First-principles data

compound, system, theory, remark, ΔHr(T = 298 K) [kJ/mol]
gas-phase ligand exchange Ti(N(CH3)2)2Cl2 + Si2H6 → TiH(N(CH3)2)2Cl + SiH3SiH2Cl, -, r2SCAN-D4//ωB97X-D3(BJ), not checked against measurements, 116.3
vapor-phase conversion of WHCl4 and BH3 into WH2Cl3 and BH2Cl by exchange of ligands, -, PBE0-D3(BJ)//ωB97X-D3(BJ), not checked against measurements; a structure keeps a stray imaginary mode; strong spin-orbit coupling is left out, -24.4
gas-phase ligand exchange MoO2(acac)2 + SiH2I2 → MoO2(acac)I + SiH2IOC(CH3)(CHC(CH3)(O)), acac: acetylacetonate, PBE0-D3(BJ)//ωB97X-D3(BJ), not checked against measurements, 15.0
vapor-phase conversion of TaHI4 and SiH4 into TaH2I3 and SiH3I by exchange of ligands, -, PW6B95-D3(BJ)//ωB97X-D3(BJ), not checked against measurements, 65.2
gas-phase oxidative addition of HI to Ir(Me-amd)(CO) to give IrH(Me-amd)I(CO), "Me-amd: N,N'-dimethylacetamidinate", r2SCAN-D4//ωB97X-D3(BJ), the same calculation in ωB97M-V missed its lab check on transition metals' reaction enthalpies, -257.2
gas-phase abstraction Co(EtCp)2 + OH → Co(cyclo[C(CH2CH2)CHCHCHCH])(EtCp) + H2O, -, PW6B95-D3(BJ)//ωB97X-D3(BJ), "the same calculation in ωB97M-V missed its lab check on transition metals' reaction enthalpies; a species has a lower, rearranged form", -67.5
reaction of WO(NH2)Cl3 with NH3 to form WO(NH2)2Cl2 and HCl in the gas phase, -, CCSD(T)//ωB97X-D3(BJ), the same calculation in ωB97M-V missed its lab check on transition metals' reaction enthalpies, 1.7
oxidative addition reaction Pt(CH3)2(CO) + GeH4 → PtH(GeH3)(CH3)2(CO) in the gas phase, -, PBE0-D3(BJ)//ωB97X-D3(BJ), "the same calculation in ωB97M-V missed its lab check on transition metals' reaction enthalpies; a species has a lower, rearranged form; the bond is only partly broken in the product", -77.9